Formula, Case, Functional, Remark, Result
cyclic CCHCHCHCHCH adsorbed on the Si-terminated (10-11) surface of hexagonal MoSi2, -, r2SCAN+rVV10//rev-vdW-DF2, the same calculation in rev-vdW-DF2 missed its lab check, formation energy ΔE_f with respect to gaseous CH4 and H2 6.88 eV
CHCHCHC on Mo(110), -, RPBE//rev-vdW-DF2, the same calculation in rev-vdW-DF2 missed its lab check, formation energy ΔE_f with respect to gaseous CH4 and H2 4.00 eV
single H atom trapped in an O vacancy in low-density amorphous InGaZnO4 (4.75 g cm⁻³), "average for 7 sites, each surrounded by 2 In and 1 Ga, Fermi energy at the conduction band edge, chemical potentials set by ½O2 and ½H2", DFT-HSE06, a learned potential made the glass; not checked against measurements, "defect formation energy, q = +1 3.34 eV"
atomic H adsorbed on Ir(211) precovered with 3.7 O per nm², 1.09 nm² cell, rev-vdW-DF2, this method missed its lab check on clean surfaces, E_form (ref. H2(g)) -0.45 eV; shift in adsorption energy vs. the clean surface (positive if weaker) 0.32 eV
CHC adsorbed on the (131) surface of C54-phase TiSi2 with mixed Si/Ti termination (lattice parameters a < b < c), -, RPBE//rev-vdW-DF2, the same calculation in rev-vdW-DF2 missed its lab check, formation energy ΔE_f with respect to gaseous CH4 and H2 3.16 eV
cyclo[CCHCHCHCH] adsorbed on Al-terminated Al3Ti(110), -, optB88-vdW//rev-vdW-DF2, the same calculation in rev-vdW-DF2 missed its lab check, formation energy ΔE_f with respect to gaseous CH4 and H2 5.73 eV
self-trapped holes (a peroxide at charge +2) in amorphous In-Ga-Zn oxide (In:Ga:Zn = 5:1:6), "on atoms within a few Å of an O site at the top of the valence band, originally bonded to Zn at 1.89 Å, Zn at 1.93 Å, Zn at 1.95 Å, Zn at 2.04 Å, Fermi level at the conduction band minimum, against the perfect film", HISS, "a learned potential made the glass; not checked against measurements, and a related check on crystals missed; one site in one model", "defect formation energy, q = +2 3.70 eV"
Mo(N(CH3)2)2(NH2) adsorbed on Mo/N-terminated β-Mo2N(001), -, optB88-vdW//rev-vdW-DF2, the same calculation in rev-vdW-DF2 missed its lab check, "formation energy (reference phases: Mo(s), CH4(g), NH3(g), H2(g)) 0.92 eV"
Al(N(CH3)2)Cl/CoAl(110) (Al/Co termination), -, RPBE//rev-vdW-DF2, the same calculation in rev-vdW-DF2 missed its lab check, "energy of formation from Al(s), CH4(g), NH3(g), HCl(g) and H2(g) -0.16 eV"
CH2ICH adsorbed on W(110), -, optB88-vdW//rev-vdW-DF2, "the same calculation in rev-vdW-DF2 missed its lab check; some starts fell apart, so it may be short-lived", "formation energy E_f with respect to gaseous CH4, HI and H2 0.59 eV"
SiCl2OC(CH3)(CHC(CH3)(O)) adsorbed on Si-terminated PtSi(011) (axes b < a < c), -, RPBE//rev-vdW-DF2, "the same calculation in rev-vdW-DF2 missed its lab check; some starts fell apart, so it may be short-lived", "formation energy w.r.t. CH4(g), H2O(g), SiH4(g), HCl(g) and H2(g) 3.10 eV"
CH3CH2CH2CH2 adsorbed on Ni/Si-terminated NiSi(010) (axes b < a < c), -, RPBE//rev-vdW-DF2, the same calculation in rev-vdW-DF2 missed its lab check, formation energy ΔE_f with respect to gaseous CH4 and H2 2.71 eV
CHOH adsorbed on the Si-terminated NbSi2(10-12) surface, -, rev-vdW-DF2, this method missed its lab check; the surface itself rearranges, "formation energy E_f with respect to gaseous CH4, H2O and H2 1.39 eV"
CHNH2 adsorbed on the Si-terminated Mo3Si(110) surface, -, r2SCAN+rVV10//rev-vdW-DF2, the same calculation in rev-vdW-DF2 missed its lab check, "formation energy E_f with respect to gaseous CH4, NH3 and H2 0.98 eV"
"cyclo[CCCHCHCH]/δ-Ni2Si(100), Ni-terminated (axes b < a < c)", -, rev-vdW-DF2, this method missed its lab check, formation energy ΔE_f with respect to gaseous CH4 and H2 5.88 eV
Al(N(CH3)2) adspecies on the (110) surface of Al/Rh-terminated RhAl, -, r2SCAN+rVV10//rev-vdW-DF2, the same calculation in rev-vdW-DF2 missed its lab check, "formation energy (reference phases: Al(s), CH4(g), NH3(g), H2(g)) 0.07 eV"
AlH on Rh(111), -, optB88-vdW//rev-vdW-DF2, the same calculation in rev-vdW-DF2 missed its lab check, formation energy with respect to solid Al and gas-phase H2 -1.54 eV
nitrogen incorporated in place of oxygen in an amorphous Ga-Zn-O network (Ga-to-Zn ratio of 5 to 1), "site: O, original coordination: 3 Ga (1.81, 1.87, 1.96 Å), Fermi level: CBM, reference states: ½N2 and ½O2", DFT-HSE06, "a learned potential made the glass; not checked against measurements, and a related check on crystals missed; a single hole may be bound too weakly; one site in one model", "defect formation energy, q = 0 4.75 eV"
a-InGaZnO (In:Ga:Zn = 1:2:1) with one O atom replaced by N, "O site, pre-defect bonds 1.87/1.91 Å to Zn and 1.99 Å to In, E_F = E_C, vs. ½N2 and ½O2", DFT-HSE06, "a learned potential made the glass; not checked against measurements, and a related check on crystals missed; a single hole may be bound too weakly; one site in one model; includes a lasting rearrangement of the glass", "defect formation energy, q = 0 4.26 eV"
a-InGaZnO (In:Ga:Zn = 1:1:2) with one O atom replaced by F, "site-averaged, E_F at the CBM, relative to ½F2 and ½O2", HSE06 (relaxed in HSE06), "a learned potential made the glass; not checked against measurements; some of its traps are shallow in r2SCAN, and may ionise in a larger cell", "defect formation energy, q = -1 0.43 eV"
cyclo[CCH(O)CH2CHCHCH] adsorbed on Ru(10-11), -, r2SCAN+rVV10//rev-vdW-DF2, the same calculation in rev-vdW-DF2 missed its lab check, "formation energy E_f with respect to gaseous H2O, CH4 and H2 5.28 eV"
CHNH2 adsorbed on the Si-terminated TaSi2(10-12) surface, -, r2SCAN+rVV10//rev-vdW-DF2, the same calculation in rev-vdW-DF2 missed its lab check; the surface itself rearranges, "formation energy E_f with respect to gaseous CH4, NH3 and H2 0.90 eV"
Si vacancy near the interface of coherently strained Si0.5Ge0.5 on a Si(001) substrate, "4.9 Å into the Si0.5Ge0.5 from interface 1, at a site bonded to 2 Ge + 2 Si, Fermi level at the VBM of Si0.5Ge0.5, against Si", HISS, one site in one model; not checked against measurements, formation energy (q = 0) 3.69 eV; formation energy (q = -1) 4.21 eV; formation energy (q = -2) 5.06 eV
N on O's site in amorphous In-Ga-Zn oxide (In:Ga:Zn = 2:1:2), "at an O site originally bonded to Zn at 1.96 Å, In at 2.10 Å, In at 2.18 Å, In at 2.33 Å, Fermi level at the conduction band minimum, against ½N2 and ½O2", DD-PBE0, "a learned potential made the glass; not checked against measurements, and a related check on crystals missed; one site in one model; may include the glass's own relaxation; includes a lasting rearrangement of the glass", "defect formation energy, q = +1 5.23 eV"